crystal  system  theory  remark  result
acid dissociation [Al(OH)3(H2O)2] ⇌ [Al(OH)4]⁻ + H2O + H⁺ in aqueous solution  -  ωB97M-V/SMD//B3LYP-D4 with 12 explicit outer waters  this method missed its lab check; the method's mean absolute error on like measurements is 1.6 log units  ionisation constant pKa at 25 °C 5.7; standard Gibbs free energy of reaction at 25 °C 32.3 kJ mol⁻¹
H⁺ release from aqueous [Sb(OH)4(H2O)2]⁺ to form dissolved [Sb(OH)5(H2O)]  -  r2SCAN-D4/SMD//B3LYP-D4 with no outer waters and a literature proton hydration energy  the same calculation in ωB97M-V/SMD missed its lab check; the method's mean absolute error on like measurements is 4.0 log units  ionisation constant pKa at 25 °C -5.1
reaction [WO2Cl2(H2O)2](aq) ⇌ [WO2Cl2(OH)(H2O)]⁻(aq) + H⁺(aq)  -  DLPNO-CCSD(T)/CBS//B3LYP-D4 plus ωB97M-V/SMD solvation with no outer waters and a literature proton hydration energy  the same calculation in ωB97M-V/SMD missed its lab check; the method's mean absolute error on like measurements is 4.4 log units  ionisation constant pKa at 25 °C -0.7
[Cu(C3H3O4)(H2O)4]⁺ = [Cu(C3H2O4)(H2O)3] + H2O + H⁺ (aqueous)  ligand, in any protonation state: malonate  ωB97M-V/SMD//B3LYP-D4 with 12 explicit outer waters  this method missed its lab check; the method's mean absolute error on like measurements is 1.6 log units  ionisation constant pKa at 25 °C -1.3; standard Gibbs free energy of reaction at 25 °C -7.4 kJ mol⁻¹
acid dissociation [Cd(C3H4N2)(H2O)5]²⁺ ⇌ [Cd(C3H3N2)(H2O)5]⁺ + H⁺ in water  ligand, in any protonation state: pyrazole  ωB97M-V/SMD//B3LYP-D4 with 12 explicit outer waters plus a DLPNO-CCSD(T) correction found without them  the same calculation in ωB97M-V/SMD missed its lab check; the method's mean absolute error on like measurements is 1.9 log units  ionisation constant pKa at 25 °C 9.5
dissociation of [VO(O2)2(H2O)]⁻ into [VO(O2)2(OH)]²⁻ and H⁺ in water  ligand, in any protonation state: peroxide  LC-ωPBE-D3(BJ)/SMD//B3LYP-D4 with no outer waters and a literature proton hydration energy  the same calculation in ωB97M-V/SMD missed its lab check; the method's mean absolute error on like measurements is 4.1 log units  ionisation constant pKa at 25 °C 10.5
acid dissociation [W(OH)2(H2O)4]²⁺ ⇌ [W(OH)3(H2O)3]⁺ + H⁺ in water  -  ωB97M-V/SMD//B3LYP-D4 with no outer waters and a literature proton hydration energy  this method missed its lab check; the method's mean absolute error on like measurements is 4.1 log units  ionisation constant pKa at 25 °C -4.7; standard Gibbs free energy of reaction at 25 °C -26.6 kJ mol⁻¹
the aqueous equilibrium [Ir(NH3)(H2O)5]³⁺ ⇌ [Ir(NH3)(OH)(H2O)4]²⁺ + H⁺  -  ωB97M-V/SMD//B3LYP-D4 with 12 explicit outer waters plus a DLPNO-CCSD(T) correction found without them  the same calculation in ωB97M-V/SMD missed its lab check; the method's mean absolute error on like measurements is 1.9 log units  ionisation constant pKa at 25 °C 3.3